In experiments on NiSi (Pnma), the resistivity is 14 μΩ cm.
Q: What does r²SCAN give for CsCl-type NiSi?
A: The intrinsic resistivity at 300 K is 19.0 uOhm cm.

Q: What does r²SCAN give for Y2Rh2CuSi3 (Amm2)?
A: The intrinsic resistivity at 300 K is 24.0 uOhm cm.

Task: estimate the r²SCAN result for trigonal Ti<sub>6</sub>O (No. 162).
Answer: intrinsic resistivity at 300 K 67.0 uOhm cm

Q: What does r²SCAN give for β-NbH?
A: The intrinsic resistivity at 300 K is 9.3 uOhm cm.

Task: estimate the PBEsol result for cubic MnFe<sub>7</sub> (No. 229).
Answer: intrinsic resistivity at 300 K 13.0 uOhm cm

Task: estimate the PBEsol + spin-orbit coupling result for ZrTaN (P4/nmm).
Answer: intrinsic resistivity at 300 K 21.0 uOhm cm

Q: What does r²SCAN give for orthorhombic Y<sub>2</sub>RhIrAl (No. 44)?
A: The intrinsic resistivity at 300 K is 41.0 uOhm cm.

Q: What does r²SCAN give for monoclinic Sc<sub>5</sub>GeS<sub>5</sub> (No. 12)?
A: The intrinsic resistivity at 300 K is 26.0 uOhm cm.

Task: estimate the r²SCAN result for orthorhombic TbSnGe (No. 63).
Answer: intrinsic resistivity at 300 K 19.0 uOhm cm

Task: estimate the r²SCAN result for hexagonal Sc<sub>3</sub>Sb<sub>2</sub>Te (No. 194).
Answer: intrinsic resistivity at 300 K 28.0 uOhm cm

Q: What does r²SCAN give for tetragonal TiPdPtAu (No. 119)?
A: The intrinsic resistivity at 300 K is 11.0 uOhm cm.

Task: estimate the PBEsol + spin-orbit coupling result for Cu3Au-type ScIr<sub>3</sub>.
Answer: intrinsic resistivity at 300 K 24.0 uOhm cm

Measurements on Mo5Si3 (I4/mcm) find a resistivity of 45.9 μΩ cm (298 K).
Task: estimate the r²SCAN result for tetragonal Mo5Si3 (I4/mcm).
Answer: intrinsic resistivity at 300 K 44.0 uOhm cm

Q: What does r²SCAN give for Hf2Ni (I4/mcm)?
A: The intrinsic resistivity at 300 K is 110.0 uOhm cm.

Q: What does r²SCAN give for tetragonal Mg<sub>2</sub>RhAu (No. 123)?
A: The intrinsic resistivity at 300 K is 6.0 uOhm cm.

Task: estimate the r²SCAN result for hexagonal BaAg<sub>2</sub> (No. 191).
Answer: intrinsic resistivity at 300 K 14.0 uOhm cm

Q: What does r²SCAN give for monoclinic HfTe<sub>3</sub> (No. 11)?
A: The intrinsic resistivity at 300 K is 120.0 uOhm cm.

In the lab, Cr (Im-3m) shows a resistivity of 12.8 μΩ cm (293 K).
Task: estimate the r²SCAN result for cubic Cr (No. 223).
Answer: intrinsic resistivity at 300 K 21.0 uOhm cm

Q: What does r²SCAN give for orthorhombic Zr<sub>3</sub>InN (No. 63)?
A: The intrinsic resistivity at 300 K is 33.0 uOhm cm.

Q: What does r²SCAN give for CaCo2Si2 (I4/mmm)?
A: The intrinsic resistivity at 300 K is 12.0 uOhm cm.

Task: estimate the r²SCAN result for orthorhombic NiRu<sub>3</sub>Al<sub>4</sub> (No. 47).
Answer: intrinsic resistivity at 300 K 9.3 uOhm cm

Q: What does r²SCAN give for La2Mg4RhAg (Amm2)?
A: The intrinsic resistivity at 300 K is 48.0 uOhm cm.

Task: estimate the PBEsol result for Fe2CoAl (Immm).
Answer: intrinsic resistivity at 300 K 11.0 uOhm cm

Q: What does r²SCAN give for tetragonal BaMg<sub>2</sub>InGa (No. 107)?
A: The intrinsic resistivity at 300 K is 18.0 uOhm cm.

Task: estimate the PBEsol + spin-orbit coupling result for Sr2IrPt3Al4 (P-4m2).
Answer: intrinsic resistivity at 300 K 28.0 uOhm cm

Q: What does r²SCAN give for hexagonal WRh<sub>3</sub> (No. 194)?
A: The intrinsic resistivity at 300 K is 22.0 uOhm cm.

Task: estimate the r²SCAN result for D019 ZrNi<sub>3</sub>.
Answer: intrinsic resistivity at 300 K 22.0 uOhm cm

Measurements on LaSi2 (I41/amd) find a resistivity of 274 μΩ cm (298 K).
Task: estimate the r²SCAN result for alpha-ThSi2-type LaSi<sub>2</sub>.
Answer: intrinsic resistivity at 300 K 23.0 uOhm cm

Task: estimate the PBEsol result for WCo3 (P-6m2).
Answer: intrinsic resistivity at 300 K 31.0 uOhm cm

Task: estimate the PBEsol result for cubic MnRhSb (No. 216).
Answer: intrinsic resistivity at 300 K 25.0 uOhm cm

Task: estimate the r²SCAN result for Ti4Ge3Si (P21/m).
Answer: intrinsic resistivity at 300 K 31.0 uOhm cm

Task: estimate the r²SCAN result for tetragonal Pt<sub>2</sub>Ge (No. 139).
Answer: intrinsic resistivity at 300 K 5.9 uOhm cm